Formula; Case; Theory; Remark; Result
reaction SiCl* → Cl* + Si* on Si-terminated tetragonal MoSi2(112) precovered with 4.8 Si per nm²; periodic surface cell of 1.24 square nanometres; harmonic transition-state theory on r²SCAN+rVV10//rev-vdW-DF2; "the same calculation in rev-vdW-DF2 missed its lab check on clean surfaces' barriers; an adsorbed state may be short-lived; the barrier may be far too high, as the path may not begin at the reactant's lowest pose; the surface itself rearranges; a lower path, on which other bonds change too, may exist"; 300 °C reverse rate constant per site at unit coverages, log10(k/s⁻¹) 1.8
cleavage of the bond between Ti and the CH3CH(CH2)CH3 ligand in Ti(CH3CH(CH2)CH3)(CH3)Cl2* giving Ti(CH3)Cl2* and CH3CH(CH2)CH3* on Al-terminated γ-TiAl(110); -; harmonic transition-state theory on r²SCAN+rVV10//rev-vdW-DF2; "the same calculation in rev-vdW-DF2 missed its lab check on barriers; the energy of spin polarization is rev-vdW-DF2's; the saddle has no imaginary mode on a rigid slab; the slab's lower magnetic state isn't used"; 300 °C reverse rate constant per site at unit coverages, log10(k/s⁻¹) 9.8
the reaction SiH3F* → SiH3* + F* on Ru(0001); -; harmonic transition-state theory on RPBE//rev-vdW-DF2; "it probably has a faster way to split; only an estimate, as no saddle converged; a reactant or product has no intact minimum"; 300 °C reverse rate constant per site at unit coverages, log10(k/s⁻¹) 7.8
Rh(C2H5)F5(ads) → RhF5(ads) + C2H5(ads) on mixed-terminated (Al/Rh) RhAl(110); -; harmonic transition-state theory on r²SCAN+rVV10//rev-vdW-DF2; "the same calculation in rev-vdW-DF2 missed its lab check on barriers; no saddle, as the path falls straight to the products; a reactant or product has no intact minimum; further bonds break past the saddle"; 300 °C reverse rate constant per site at unit coverages, log10(k/s⁻¹) -7.2
dissociation of adsorbed SiI3 into adsorbed SiI2 and adsorbed I on the Si-terminated (021) surface of C49-TiSi2 (indexed with a < c < b); -; harmonic transition-state theory on rev-vdW-DF2; "this method missed its lab check on barriers; an adsorbate has partly split; the surface itself rearranges; DFT didn't follow the whole path; the saddle is mainly another motion than the bond's breaking"; 300 °C reverse rate constant per site at unit coverages, log10(k/s⁻¹) 5.4
the reaction AlH3F* → AlH3* + F* on Al/Ir-terminated IrAl(110); -; harmonic transition-state theory on optB88-vdW//rev-vdW-DF2; "the same calculation in rev-vdW-DF2 missed its lab check on barriers; a bond is so stretched that an adsorbate may be little more than its pieces"; 300 °C reverse rate constant per site at unit coverages, log10(k/s⁻¹) 10.7
the reaction SiH2I2* → SiH2I* + I* on Cu(111); -; harmonic transition-state theory on rev-vdW-DF2; "this method missed its lab check on barriers; it probably has a faster way to split"; "300 °C reverse rate constant per site at unit coverages, log10(k/s⁻¹) 11.1; log10 of the fraction of gas-phase collisions with the surface that lead to reaction at 300 °C 0.0"
CNH2* → CNH* + H* on the Sc/Si-terminated ScSi(010) surface (lattice constants c < a < b); -; harmonic transition-state theory on r²SCAN+rVV10//rev-vdW-DF2; the same calculation in rev-vdW-DF2 missed its lab check on barriers; 300 °C reverse rate constant per site at unit coverages, log10(k/s⁻¹) -1.5
RuCl(CO)(ads) → RuCl(ads) + CO(ads) on RuAl(100) (Al termination, I precoverage 5.6 nm⁻²); periodic surface cell of 1.07 square nanometres; harmonic transition-state theory on rev-vdW-DF2; "this method missed its lab check on clean surfaces' barriers; the surface itself rearranges; the barrier may be too high, as the path starts above the reactants' lowest state; the saddle has no imaginary mode on a rigid slab"; 300 °C reverse rate constant per site at unit coverages, log10(k/s⁻¹) 6.0
surface reaction Al(CH3)I_ads → Al(CH3)_ads + I_ads on single-crystal Mo(321); -; harmonic transition-state theory on RPBE//rev-vdW-DF2; "no saddle, as the path falls straight to the products; a reactant or product has no intact minimum"; 300 °C reverse rate constant per site at unit coverages, log10(k/s⁻¹) 13.1
reaction Si2H6* + I* → SiH3SiH2* + HI* on Si-terminated ZrSi2(021) (axes c < a < b); -; harmonic transition-state theory on RPBE//rev-vdW-DF2; "the path may rise further; only an estimate, as no saddle converged"; 300 °C reverse rate constant per site at unit coverages, log10(k/s⁻¹) 9.2
the reaction O3* → O2* + O* on Rh(111) precovered with 4.0 Cl per nm²; 1.01 nm² cell; harmonic transition-state theory on r²SCAN+rVV10//rev-vdW-DF2; "the same calculation in rev-vdW-DF2 missed its lab check on clean surfaces' barriers; a stray imaginary mode, so a lower structure may lie near; no saddle was found on the path; the slab's lower magnetic state isn't used"; "300 °C reverse rate constant per site at unit coverages, log10(k/s⁻¹) -7.3; log10 γ (reaction probability per gas-phase collision with the surface, no blocking by the layer, 300 °C) 0.0"
MoO2(NH)Br(a) + H(a) → MoO2(NH)(a) + HBr(a) step on a β-Mo2N(001) slab with both Mo and N in the terminating layer; -; harmonic transition-state theory on r²SCAN+rVV10//rev-vdW-DF2; "the same calculation in rev-vdW-DF2 missed its lab check on barriers; only an estimate, as no saddle converged"; 300 °C reverse rate constant per site at unit coverages, log10(k/s⁻¹) 7.5
SiH2I2* → SiHI2* + H* step on the Ni-terminated δ-Ni2Si(100) slab (axes b < a < c); -; harmonic transition-state theory on optB88-vdW//rev-vdW-DF2; "the same calculation in rev-vdW-DF2 missed its lab check on barriers; it probably has a faster way to split"; "300 °C reverse rate constant per site at unit coverages, log10(k/s⁻¹) 9.1; log10 of the fraction of gas-phase collisions with the surface that lead to reaction at 300 °C 0.0"
the reaction OSiO* → SiO* + O* on Al-terminated Al3Ti(110); -; harmonic transition-state theory on RPBE//rev-vdW-DF2; -; 300 °C reverse rate constant per site at unit coverages, log10(k/s⁻¹) 9.4
BBB_ads → B2_ads + B_ads on silicon-terminated tetragonal WSi2(112); -; harmonic transition-state theory on optB88-vdW//rev-vdW-DF2; "the same calculation in rev-vdW-DF2 missed its lab check on barriers; an adsorbed atom has sunk below the surface; the surface itself rearranges; a lower path, on which other bonds change too, may exist; only an estimate, as no saddle converged"; 300 °C reverse rate constant per site at unit coverages, log10(k/s⁻¹) 5.4